Compound	Space group	System	Theory	Remark	Axial component of the ⁴⁷Ti hyperfine tensor, (A∥ − a$_{iso}$)/2 [MHz]
monoclinic hafnium oxide	P2$_{1}$/c, No. 14	pair made of a Li interstitial defect and a Ti atom occupying a Hf lattice site, charge -1, spin 1, about C1 symmetry, nucleus: Ti with 7 O at 2.09 to 2.38 Å and 1 Li at 2.31 Å, part of the defect and with the most spin	DD-PBE0 on HSE06 geometries	transition-metal guests' couplings missed their lab check; the orbital term is left out, and may be large	-3.33